First-principles data

I4/mmm Sr2TiO4(001) on I-4 Cu2ZnSnS4(001), fit 2 by r2SCAN+rVV10 with HSE06 band edges -> valence offset (film less substrate) -1.79 eV, conduction offset (film less substrate) 0.410 eV
rubidium sulfide (111) (Fm3̄m)/tin disulfide (0001) (P3̄m1) heterojunction by r2SCAN+rVV10 with HSE06 band edges -> valence offset (film less substrate) 1.51 eV, conduction offset (film less substrate) 2.19 eV